Calculated properties

P-3m1 TiS2(0001) on P-3m1 Nd2O2S(0001) was studied in r²SCAN+rVV10 with HSE06 band edges (remark: 4f levels left out), where its valence band offset Ev(TiS₂) − Ev(Nd₂O₂S) equals 0.0101 eV and its conduction band offset Ec(TiS₂) − Ec(Nd₂O₂S) equals -3.27 eV. Within r²SCAN+rVV10, CuMnAs(001) deposited on InSbS₃(001) (remark: this method failed a lab check: work of separation) is found to have a work of separation (WoS) of 1.27 J m⁻². YPtSb(110) deposited on TiS₃(101̄) was studied in r²SCAN+rVV10 with HSE06 band edges, where its valence band offset Ev(YPtSb) − Ev(TiS₃) equals 0.975 eV and its conduction band offset Ec(YPtSb) − Ec(TiS₃) equals 0.531 eV. V₃Si(100) deposited on Au(100) was studied in r²SCAN+rVV10, where its work of separation (WoS) equals 3.48 J m⁻², its shortest distance across the interface equals 2.56 Å and its ΔΦ (V₃Si relative to Au) equals -1.48 eV. Within r²SCAN+rVV10 with HSE06 band edges, SrTiN₂(001) deposited on CaSnF₆(112̄0) is found to have a valence band offset Ev(SrTiN₂) − Ev(CaSnF₆) of 6.29 eV and a conduction band offset Ec(SrTiN₂) − Ec(CaSnF₆) of 0.232 eV. Ba₂ZrO₄(110) deposited on CaCd₂Sb₂(101̄1) was studied in r²SCAN+rVV10, where its work of separation (WoS) equals 0.731 J m⁻², its shortest distance across the interface equals 2.17 Å and its interface dipole Δ equals -1.27 eV. Within r²SCAN+rVV10, Mg₃P₂(110) deposited on BaSnO₃(110) is found to have a work of separation (WoS) of 1.97 J m⁻², a shortest distance across the interface of 1.95 Å and an interface dipole Δ of 0.590 eV. single-layer TiS₃/In(101) was studied in r²SCAN+rVV10, where its unrelaxed separation energy per unit area equals 0.507 J m⁻², its interfacial separation d_int equals 3.12 Å, its WF of the contact equals 3.92 eV and its sheet-induced vacuum level shift equals 1.01 eV. SrGeO₃(101̄) deposited on SiO₂(001) [I4̄2d], fit 2 was studied in r²SCAN+rVV10 with HSE06 band edges, where its valence band offset Ev(SrGeO₃) − Ev(SiO₂) equals 1.35 eV and its conduction band offset Ec(SrGeO₃) − Ec(SiO₂) equals -1.21 eV. Within r²SCAN+rVV10, AgAlTe₂(110) deposited on TlInS₂(101̄0) is found to have a work of separation (WoS) of 0.299 J m⁻², a shortest distance across the interface of 2.27 Å and an interface dipole Δ of 0.925 eV. Within r²SCAN+rVV10, ordered GaSb₀.₂₅As₀.₇₅ in P4̄3m is found to have a mass density of 5.42 g cm⁻³, an E_compound − E_competing phases of 29 meV per atom and an E_coh of 3.37 eV per atom. PbTi₃O₇(001) deposited on hexagonal Si₃N₄(0001) was studied in r²SCAN+rVV10, where its work of separation (WoS) equals 2.71 J m⁻², its shortest distance across the interface equals 1.65 Å and its interface dipole Δ equals -1.19 eV. InVO₄(011) deposited on BaSrTi₂O₆(110) [perovskite (100)] was studied in r²SCAN+rVV10 with HSE06 band edges, where its valence band offset Ev(InVO₄) − Ev(BaSrTi₂O₆) equals -1.08 eV and its conduction band offset Ec(InVO₄) − Ec(BaSrTi₂O₆) equals 0.259 eV. single-layer WS₂/NiTe₂ was studied in r²SCAN+rVV10 with HSE06 band edges (remark: this method failed a lab check: a barrier's change between two contacts, against spectra), where its electron injection barrier equals 0.842 eV and its hole injection barrier equals 1.22 eV. Pm-3m MgPd(110) on R3m MoS2(0001) was studied in r²SCAN+rVV10, where its shortest distance across the interface equals 2.50 Å and its interface dipole Δ equals -0.600 eV. Within r²SCAN+rVV10, Ru(0001)/VC(001) (rock salt type) is found to have an interfacial cleavage energy of 3.58 J m⁻², an adhesion work (no more than twice the surface energy of the metal) of 3.58 J m⁻², an equilibrium contact angle of 84.1 ° and an equilibrium interface separation deq of 1.68 Å.